3-atom Cu cluster on the bare IrO2(110) surface, lowest-energy 3D or upright configuration by r2SCAN+rVV10 (remark: may include a change of the surface itself; the thin slab distorts) -> shortest Cu-Cu distance in the cluster 2.27 Å, shortest adsorbate–O(surface) distance 1.88 Å, total Bader charge of the cluster 1.03 e, cluster net spin magnetic moment from Hirshfeld analysis 0.0 Bohr magnetons, adhesion energy relative to the free cluster frozen in its supported geometry (positive = bound) 6.44 eV